- triclinic Mo₃VS₃Te₅ [#1], bismuth atom occupying a molybdenum lattice site (Bi_Mo) (site 1 of 3), 1 out of 6: optB88-vdW (remark: doubtful: it includes the strain energy of another functional's geometry) substitution energy 3.6 eV
- Mg3Pt12Ag [P4/mmm], neutral Pt vacancy (site 2 of 5), 32-atom cell, from the pure elements: PET-OMAD-S (machine-learned potential) formation enthalpy 1.4 eV
- trigonal Co₃Ag₄Cu₅ [#156]: DFT (LDA) N(E) within ~0.4 eV of E_F 0.615 states/eV per atom, spin polarisation of the electronic states near the Fermi level -46.95 %, maximum local spin moment 1.638 Bohr magnetons
- tetragonal Nb₆WPt [#139], neutral platinum-on-tungsten antisite defect (Pt_W), relative to the pure elements, supercell of 32 atoms: DFT (r2SCAN) formation enthalpy -1.3 eV
- (112̄0)-oriented hexagonal La₂PdAgGe₂ surface [#187], slab thickness = 11.0 Å: rMS-RPBEl N(E) within ~0.2 eV of E_F 0.703 states/eV per atom
- tetragonal Sr₂Zn₃Ga₄Si [#115], neutral zinc monovacancy (V_Zn) (5-fold site), relative to the pure elements, supercell of 30 atoms: hybrid DFT (HSE06) (remark: doubtful: it includes the strain energy of another functional's geometry) formation enthalpy 1.1 eV
- (112̄0)-oriented hexagonal UAuSn surface [#194], slab thickness = 7.5 Å: DFT (r2SCAN) total magnetic moment per atom 1.1 Bohr magnetons per atom
- Zr4AlC3 [P63/mmc], neutral C vacancy (site 1 of 2), 48-atom cell: r2SCAN+SOC N(E) within ~0.4 eV of E_F 0.286 states/eV per atom